{"compound": "SrCaTi2O6", "space_group": "I-42m", "system": "+0.5% uniaxial strain along [110]", "method": "DFT-r2SCAN", "average Poisson strain [%]": -0.107}
{"compound": "SrHfNi2Sb2", "space_group": "R3m", "system": "+1% uniaxial strain along [1-100]", "method": "DFT-PBEsol", "average Poisson strain [%]": -0.343}
{"compound": "Sc3InAlN5", "space_group": "R3m", "system": "+2% uniaxial strain along [1-100]", "method": "DFT-PBE", "average Poisson strain [%]": -0.447}
{"compound": "Ge2SbGaTe5", "space_group": "P3m1", "system": "-1.2% uniaxial strain along [0001]", "method": "rev-vdW-DF2", "average Poisson strain [%]": 0.366}
{"compound": "21R-silicon carbide", "system": "+0.75% uniaxial strain along [0001]", "method": "DFT-PBE", "average Poisson strain [%]": -0.062}
{"compound": "W4GaAlC2", "space_group": "P-6m2", "system": "+0.5% uniaxial strain along [0001]", "method": "DFT-PBEsol", "average Poisson strain [%]": -0.230}
{"compound": "Sr3Co2O5Cl2", "space_group": "I4/mmm", "system": "-0.75% uniaxial strain along [110]", "method": "PBE+D3(BJ)", "average Poisson strain [%]": 0.233}
{"compound": "BaSrRu2O6", "space_group": "P4/mmm", "system": "+1% uniaxial strain along [110]", "method": "DFT-PBE", "average Poisson strain [%]": -0.276}